SevenNet-0 (machine-learned potential) gives orthorhombic Ru5Co (Cmmm) a formation energy of 0.08 eV/atom.
r²SCAN gives rhombohedral RuAlO3 (R-3) a formation energy of -2.09 eV/atom.
RPA@PBEsol predicts that tetragonal FePt2Ni (I4/mmm) (remark: doubtful: it includes the strain energy of another functional's geometry) has a formation energy of -0.27 eV/atom.
HSE06 gives orthorhombic Mg4SSe2Te (Ama2) a formation energy of -1.32 eV/atom.
PBEsol gives tetragonal Sb4GaAs5 (I-4) a formation energy of 0.14 eV/atom.
LDA predicts that trigonal NiCu3InBi (P3m1) (remark: doubtful: it includes the strain energy of another functional's geometry) has a formation energy of 0.25 eV/atom.
PBEsol predicts that monoclinic Zn2SSe (Cm) has a formation energy of -0.73 eV/atom.
PET-OMat-S (machine-learned potential) gives orthorhombic InB3N2P2 (Pmm2) (remark: doubtful: it includes the strain energy of another functional's geometry) a formation energy of 0.06 eV/atom.
PBEsol gives orthorhombic In4NAs3 (Pmm2) a formation energy of -0.05 eV/atom.
r²SCAN gives tetragonal K2NiF4 (I4/mmm) (remark: not the ground state) a formation energy of -2.73 eV/atom.
LDA gives orthorhombic InAl3P3N (Pmm2) a formation energy of -0.57 eV/atom.
LAK predicts that monoclinic TaNbAsP (Cm) (remark: doubtful: it includes the strain energy of another functional's geometry) has a formation energy of -0.78 eV/atom.
r²SCAN predicts that L12 Fe3Ga (Pm-3m) has a formation energy of -0.14 eV/atom.
LDA gives tetragonal CO2 (P42/mnm) (starting from the P41212 structure) (remark: doubtful: it includes the strain energy of another functional's geometry) a formation energy of -1.41 eV/atom.
PBEsol gives tetragonal Mg5Lu (P4/mmm) a formation energy of -0.01 eV/atom.
r²SCAN predicts that rhombohedral MgHgZn2Te4 (R3m) has a formation energy of -0.57 eV/atom.
RPA@r2SCAN gives monoclinic SrO4 (P2/m) a formation energy of -1.05 eV/atom.
OFR2 predicts that Ca4Pd3Zn (Pmm2) (remark: doubtful: it includes the strain energy of another functional's geometry) has a formation energy of -0.55 eV/atom.
SevenNet-l3i5 (machine-learned potential) predicts that Co2PtCu4 (Imm2) has a formation energy of 0.05 eV/atom.
PBEsol gives Na3Ag3Bi2 (R-3m) a formation energy of -0.18 eV/atom.
PBEsol predicts that hexagonal ZrSi2 (P6422) has a formation energy of -0.64 eV/atom. As measured, ZrSi2 (orthorhombic, Cmcm) has a formation enthalpy of -151.1 kJ/mol.
PET-OMat-S (machine-learned potential) predicts that MgHg2ZnTe4 (R3m) has a formation energy of -0.40 eV/atom.
PET-OMAD-S+D3(BJ) (machine-learned potential) predicts that trigonal InGa2TeSe2 (P3m1) has a formation energy of -0.38 eV/atom.
HSE06 predicts that Hf2FeSi (I-4m2) (remark: doubtful: the cells may be in different spin or electronic states, so their differences needn't come from the stated change) has a formation energy of -0.23 eV/atom.
MACE-MPA-0 (machine-learned potential) gives tetragonal Y5NiTe4 (I4/m) a formation energy of -1.17 eV/atom.
GAM gives rhombohedral In2Ga3P2Sb3 (R3m) (remark: doubtful: it includes the strain energy of another functional's geometry) a formation energy of -0.06 eV/atom.
PBEsol gives CoAu5In2Bi2 (P3m1) a formation energy of 0.02 eV/atom.
r²SCAN predicts that rhombohedral PbSc2ZrO6 (R32) has a formation energy of -3.07 eV/atom.
MS-PBEl predicts that Y4Sb3Bi (Cmmm) (remark: doubtful: it includes the strain energy of another functional's geometry) has a formation energy of -1.16 eV/atom.
HSE06 gives triclinic PdAgSn6 (P-1) a formation energy of -0.06 eV/atom.
PBEsol+D3 predicts that orthorhombic BaGa4O7 (Pmn21) (remark: doubtful: it includes the strain energy of another functional's geometry) has a formation energy of -2.23 eV/atom.
GAM predicts that monoclinic Ge2SnTe4 (C2/m) has a formation energy of 0.01 eV/atom.